1. H8NC3Cl (P21/c), +1.2% uniaxial deformation along [010]: r²SCAN static k value 4